{"formula": "Ru2Ni3Ag", "sg": "P4/mmm", "xc": "PBEsol+SOC", "near-Fermi-level density of states (DOS, window half-width ≈ 0.2 eV) [states/eV per atom]": 1.323}
{"formula": "rhombohedral yttrium osmium hydride (YOsH6)", "sg": "R-3m", "xc": "r2SCAN+SOC", "near-Fermi-level density of states (DOS, window half-width ≈ 0.2 eV) [states/eV per atom]": 0.071, "highest spin moment of any atom [Bohr magnetons]": 0.824, "maximum on-site orbital magnetic moment (absolute value) [Bohr magnetons]": 0.004}
{"formula": "tetragonal CdMgSSe", "sg": "P4/mmm", "xc": "revTPSS", "near-Fermi-level density of states (DOS, window half-width ≈ 0.2 eV) [states/eV per atom]": 0.069}
{"formula": "tetragonal platinum nickel silicide (PtNiSi2)", "sg": "P4mm", "xc": "HSE06 hybrid DFT", "near-Fermi-level density of states (DOS, window half-width ≈ 0.2 eV) [states/eV per atom]": 0.194, "avg. Fermi velocity vF [10⁵ m/s]": 6.890}
{"formula": "cubic gold germanide (Au3Ge)", "sg": "Pm-3m", "xc": "vdW-DF3-opt2", "near-Fermi-level density of states (DOS, window half-width ≈ 0.2 eV) [states/eV per atom]": 0.292}
{"formula": "B33 HfPt", "sg": "Cmcm", "xc": "r2SCAN meta-GGA", "near-Fermi-level density of states (DOS, window half-width ≈ 0.2 eV) [states/eV per atom]": 0.413, "avg. Fermi velocity vF [10⁵ m/s]": 4.757}
{"formula": "tetragonal intermetallic Pt2CuAu", "sg": "I4/mmm", "case": "fixed Pt2CuZn cell", "xc": "r2SCAN meta-GGA", "near-Fermi-level density of states (DOS, window half-width ≈ 0.2 eV) [states/eV per atom]": 0.938, "avg. Fermi velocity vF [10⁵ m/s]": 3.656, "Drude plasma energy ħω_p averaged over directions [eV]": 6.438, "in-plane Drude plasma frequency [eV]": 6.276, "Drude ħω_p (c-axis component) [eV]": 6.749, "orientation-averaged ρλ product [10⁻¹⁶ Ω m²]": 7.357}
{"formula": "Li5Pt", "sg": "P4/mmm", "xc": "r2SCAN meta-GGA", "near-Fermi-level density of states (DOS, window half-width ≈ 0.2 eV) [states/eV per atom]": 0.323}
{"formula": "infinite-layer LaNiO2", "case": "(001) in-plane biaxial strain of -2.4%", "xc": "DFT-LDA", "near-Fermi-level density of states (DOS, window half-width ≈ 0.2 eV) [states/eV per atom]": 0.312, "avg. Fermi velocity vF [10⁵ m/s]": 5.110, "highest spin moment of any atom [Bohr magnetons]": 0.000, "energy difference ΔE with respect to the unstrained lattice [meV atom⁻¹]": 20.75, "mean in-plane normal stress in the tension-positive convention [GPa]": -11.49}
{"formula": "tetragonal intermetallic Sc3HfZn4", "sg": "P4/mmm", "xc": "DFT (PBEsol)", "near-Fermi-level density of states (DOS, window half-width ≈ 0.2 eV) [states/eV per atom]": 0.900, "modulus of rigidity (Hill average) [GPa]": 47.73, "E_Hill [GPa]": 122.2, "elastic modulus C11 [GPa]": 122.9, "elastic modulus C12 [GPa]": 78.52, "elastic modulus C13 [GPa]": 76.79}
{"formula": "cubic intermetallic FeGa", "sg": "Pm-3m", "xc": "rSCAN", "near-Fermi-level density of states (DOS, window half-width ≈ 0.2 eV) [states/eV per atom]": 1.008, "avg. Fermi velocity vF [10⁵ m/s]": 3.592, "spin polarization near EF [%]": -72.12, "highest spin moment of any atom [Bohr magnetons]": 2.391}
{"formula": "trigonal S3SeTe2Zr3", "sg": "P31m", "xc": "vdW-DF3-opt1", "near-Fermi-level density of states (DOS, window half-width ≈ 0.2 eV) [states/eV per atom]": 0.148}
{"formula": "trigonal magnesium lutetium arsenide (Mg2LuAs2)", "sg": "P-3m1", "xc": "PBEsol+SOC", "near-Fermi-level density of states (DOS, window half-width ≈ 0.2 eV) [states/eV per atom]": 0.344}
{"formula": "cubic Cu3PSe4", "sg": "P-43m", "xc": "DFT-LDA", "near-Fermi-level density of states (DOS, window half-width ≈ 0.2 eV) [states/eV per atom]": 0.293, "modulus of rigidity (Hill average) [GPa]": 24.81, "E_Hill [GPa]": 67.54, "elastic modulus C11 [GPa]": 101.3, "elastic modulus C12 [GPa]": 70.90, "elastic modulus C44 [GPa]": 34.47}
{"formula": "trigonal intermetallic Cu2Al3", "sg": "P-3m1", "case": "+1.2% [11-20]/[0001] shear strain", "xc": "r2SCAN meta-GGA", "near-Fermi-level density of states (DOS, window half-width ≈ 0.2 eV) [states/eV per atom]": 0.210, "energy difference ΔE with respect to the unstrained lattice [meV atom⁻¹]": 0.466, "shearing stress [GPa]": 0.818}
{"formula": "ZrTa3Ge2", "sg": "Fmm2", "xc": "optB88-vdW", "near-Fermi-level density of states (DOS, window half-width ≈ 0.2 eV) [states/eV per atom]": 0.579}
{"formula": "VSiSb", "sg": "P4/nmm", "xc": "HSE06 hybrid DFT", "near-Fermi-level density of states (DOS, window half-width ≈ 0.2 eV) [states/eV per atom]": 0.144}
{"formula": "trigonal yttrium palladium arsenide (YPd2As2)", "sg": "P-3m1", "xc": "HSE06 hybrid DFT", "near-Fermi-level density of states (DOS, window half-width ≈ 0.2 eV) [states/eV per atom]": 0.535, "modulus of rigidity (Hill average) [GPa]": 37.27, "E_Hill [GPa]": 100.2, "elastic modulus C11 [GPa]": 160.5, "elastic modulus C12 [GPa]": 82.86, "elastic modulus C13 [GPa]": 81.16}
{"formula": "tetragonal intermetallic VIr2Zn", "sg": "P4/mmm", "case": "pressurized to 8 GPa", "xc": "AM05", "near-Fermi-level density of states (DOS, window half-width ≈ 0.2 eV) [states/eV per atom]": 0.725, "avg. Fermi velocity vF [10⁵ m/s]": 5.198}
{"formula": "MnP-type PRu", "xc": "WC", "near-Fermi-level density of states (DOS, window half-width ≈ 0.2 eV) [states/eV per atom]": 0.558}
{"formula": "orthorhombic intermetallic V4NiPd", "sg": "Cmmm", "case": "(001) in-plane biaxial strain of -1.5%", "xc": "DFT-LDA", "near-Fermi-level density of states (DOS, window half-width ≈ 0.2 eV) [states/eV per atom]": 1.014}
{"formula": "orthorhombic intermetallic NbMo2", "sg": "Cmcm", "case": "pressurized to 4 GPa", "xc": "HSE06 hybrid DFT", "near-Fermi-level density of states (DOS, window half-width ≈ 0.2 eV) [states/eV per atom]": 0.384}
{"formula": "tetragonal intermetallic TaCoRh2", "sg": "P4/mmm", "xc": "HISS", "near-Fermi-level density of states (DOS, window half-width ≈ 0.2 eV) [states/eV per atom]": 0.303, "avg. Fermi velocity vF [10⁵ m/s]": 6.115}
{"formula": "C15 Co2Yb", "case": "(001) in-plane biaxial strain of +3%, no out-of-plane cell relaxation", "xc": "r2SCAN meta-GGA", "near-Fermi-level density of states (DOS, window half-width ≈ 0.2 eV) [states/eV per atom]": 1.586, "spin polarization near EF [%]": -82.08, "highest spin moment of any atom [Bohr magnetons]": 1.782, "energy difference ΔE with respect to the unstrained lattice [meV atom⁻¹]": 15.80, "mean in-plane normal stress in the tension-positive convention [GPa]": 5.244}
{"formula": "tetragonal lutetium zirconium indium oxide (Lu2ZrInO)", "sg": "P4/mmm", "xc": "HSEsol+SOC", "near-Fermi-level density of states (DOS, window half-width ≈ 0.2 eV) [states/eV per atom]": 0.527}
{"formula": "cubic intermetallic Co4FeRu3", "sg": "Im-3m", "xc": "HSE06 hybrid DFT", "near-Fermi-level density of states (DOS, window half-width ≈ 0.2 eV) [states/eV per atom]": 0.359, "spin polarization near EF [%]": -66.64, "highest spin moment of any atom [Bohr magnetons]": 3.485}
{"formula": "V2Ag3Zn", "sg": "P4/mmm", "case": "on the lattice of V2Pt3Zn", "xc": "HSE06 hybrid DFT", "near-Fermi-level density of states (DOS, window half-width ≈ 0.2 eV) [states/eV per atom]": 0.606}
{"formula": "RuPtO4", "sg": "Cmmm", "case": "+2.4% biaxial strain in the (001) plane", "xc": "HSE06 hybrid DFT", "remark": "doubtful: the run may have ended in a false, metastable or unconverged electronic or spin state", "near-Fermi-level density of states (DOS, window half-width ≈ 0.2 eV) [states/eV per atom]": 0.216}
{"formula": "tetragonal intermetallic PtCu2Al", "sg": "P4/mmm", "xc": "MS-B86bl", "near-Fermi-level density of states (DOS, window half-width ≈ 0.2 eV) [states/eV per atom]": 0.387, "avg. Fermi velocity vF [10⁵ m/s]": 6.590}
{"formula": "tetragonal GeHf2Sb2Si", "sg": "P-4m2", "xc": "r2SCAN+D3(BJ)", "near-Fermi-level density of states (DOS, window half-width ≈ 0.2 eV) [states/eV per atom]": 0.307}
{"formula": "orthorhombic intermetallic Ru5Rh3", "sg": "Amm2", "xc": "HSEsol", "near-Fermi-level density of states (DOS, window half-width ≈ 0.2 eV) [states/eV per atom]": 0.728}
{"formula": "TaPd2", "sg": "Cmcm", "case": "+1.6% biaxial strain in the (001) plane", "xc": "DFT-LDA", "near-Fermi-level density of states (DOS, window half-width ≈ 0.2 eV) [states/eV per atom]": 0.875, "energy difference ΔE with respect to the unstrained lattice [meV atom⁻¹]": 8.779, "mean in-plane normal stress in the tension-positive convention [GPa]": 4.492}